With r2SCAN+rVV10, we obtain for orthorhombic NbO2I [Pnma, no. 62] (at T = 300 K) a frequency below which phonons contribute 50% of κL in 100 nm grains of 83 1/cm and a frequency below which phonons contribute 90% of κL in 100 nm grains of 522 1/cm.
Calculations on monoclinic La2O4 [C2/m, no. 12] with DFT (r2SCAN) yield a formation energy of -3.10 eV/atom.
With HSE06 with spin–orbit coupling, we obtain for n-type conduction in monoclinic Sb3AsTe6 [P21/m, no. 11] a thermoelectric power (TEP) at 300 K with doping of 1e+18 per cubic centimetre of -345 μV/K, a thermoelectric power (TEP) at 300 K with doping of 1e+19 per cubic centimetre of -168 μV/K, a thermoelectric power (TEP) at 300 K with doping of 1e+20 per cubic centimetre of -41 μV/K and a thermoelectric power (TEP) at 300 K with doping of 1e+21 per cubic centimetre of -18 μV/K.
Calculations on mullite-type Mn2YO5 with r2SCAN+U yield an a-axis CTE at 300 K of 12.3 10⁻⁶/K, an αb (300 K) of 3.3 10⁻⁶/K and a c-axis CTE at 300 K of 5.4 10⁻⁶/K.